First-principles data

r²SCAN+rVV10 gives 1T-SnSe2 an energy barrier for interlayer sliding of 2.19 meV Å⁻² and a barrier height for layer gliding (at the higher-barrier gap where there are two) of 2.19 meV Å⁻². r²SCAN+rVV10 gives HfTe2 (space group P63mc) an energy barrier for interlayer sliding of 1.40 meV Å⁻² and a barrier height for layer gliding (at the higher-barrier gap where there are two) of 1.40 meV Å⁻².